Simulation summary

Compound & Space group & Functional & Result \\
\hline
C28H26Cl6N4Pt & P-1 & r2SCAN+rVV10 & electrons per atom (filled shells, C 2p) 2.8; band centre from the valence band top (filled shells, C 2p) -4.81 eV; electrons per atom (filled shells, Cl 3p) 5.4; band centre from the valence band top (filled shells, Cl 3p) -1.57 eV \\
LaPtCuGa5 & No. 44 & r²SCAN & electrons per atom (filled shells, Cu 3d) 9.7; band centre from the Fermi level (filled shells, Cu 3d) -3.90 eV; electrons per atom (filled shells, Ga 4s) 1.1; band centre from the Fermi level (filled shells, Ga 4s) -6.74 eV; electrons per atom (filled shells, Ga 4p) 2.1; band centre from the Fermi level (filled shells, Ga 4p) -3.92 eV \\